First-principles data

Task: estimate the PBE0-D3(BJ)//ωB97X-D3(BJ) result for the reactant complex of the gas-phase oxidative addition Ru(CH2CHCH2)2 + CH3OH → RuH(CH2CHCH2)2(CH3O) (singlet) (remark: not checked against measurements).
Answer: relative enthalpy ΔH at 298 K (isolated reactants taken as zero) -61.1 kJ mol⁻¹